Computed values

HSE06-D3(BJ)//r²SCAN+rVV10 run on amorphous SiO₂ with 4.1 OH/nm² after O-H* + Ru(cymene)(chd) → O-Ru(cymene)(chd·H)*, reaction Ru(cymene)(chd·H)* + H2 → Ru(chd·H)(H2)* + cymene (with further changes of bonds), 1.45 nm² periodic slab model (remark: not checked against measurements; one patch of a glass that a learned potential made; other bonds change too; the precursor's own reaction is doubtful; the slab has a lower form) finished: reaction energy (from the separated reactants to the adsorbed products) = 0.61 eV, reaction energy (from the separated reactants to the separated products) = 1.69 eV, desorption energy of the gaseous product = 1.08 eV
ωB97M-V//r²SCAN+rVV10 run on a-HfO₂ slab with 6.7 surface OH per nm², reaction O-H* + HfCpCl3 → O-HfCl3* + CpH (HfCpCl3 = trichloro(cyclopentadienyl)hafnium) at a full inhibitor layer of acetic acid (bound by AcOH + OH* → C2H3O2* + H2O; 6.7 per nm²), less one molecule per cell,, 1.19 nm² periodic slab model (remark: not checked against measurements; a surface atom is drawn up, over an unknown barrier; one patch of a glass that a learned potential made) finished: reaction energy (from the separated reactants to the adsorbed products) = -0.53 eV, reaction energy (from the separated reactants to the separated products) = -0.08 eV
RPBE//r²SCAN+rVV10 run on TiN(111), with a full layer of O in the places of the next N, and H on one O in three, reaction O-H* + Hf(MeCp)2Me2 → O-Hf(MeCp)Me2* + MeCpH (Hf(MeCp)2Me2 = dimethylbis(methylcyclopentadienyl)hafnium), 1.62 nm² cell (remark: not checked against measurements) finished: reaction energy (from the separated reactants to the separated products) = 0.23 eV
rev-vdW-DF2//r²SCAN+rVV10 run on clean copper (111) surface, reaction HfCp(NMe2)3 → C11H22HfN3* + H* (by C-H scission; HfCp(NMe2)3 = (cyclopentadienyl)tris(dimethylamido)hafnium) at a full inhibitor layer of isopropanol (bound by iPrOH → C3H7O* + ½ H2; 3.4 per nm²), 1.48 nm² periodic slab model (remark: not checked against measurements; a product has no bond to the surface, and might desorb; the inhibitors move aside, over an unknown barrier) finished: reaction energy (from the separated reactants to the adsorbed products) = 0.55 eV
HSE06-D3(BJ)//r²SCAN+rVV10 run on Si(100)-2×1 fully covered by H–Si–Si–NH₂ dimers with the same orientation along the row, reaction [C4H9S]* + HfCl4 → Cl* + [C4H9S]HfCl3 at a full inhibitor layer of butanethiol (bound by BuSH + NH2* → C4H9S* + NH3; 3.4 per nm²), less one molecule per cell,, 1.18 nm² periodic slab model (remark: not checked against measurements) finished: reaction energy (from the separated reactants to the adsorbed products) = -0.89 eV
rev-vdW-DF2//r²SCAN+rVV10 run on amorphous MoO3 with 4.1 OH per nm² (a model of molybdenum's native oxide), reaction O-H* + MoCl5 → O-MoCl4* + HCl at a full inhibitor layer of pyridine (bound by pyridine → C5H4N* + H*; 2.0 per nm²), less one molecule per cell,, 1.46 nm² cell (remark: not checked against measurements; a structure isn't fully relaxed; one patch of a glass that a learned potential made) finished: reaction energy (from the separated reactants to the separated products) = -0.89 eV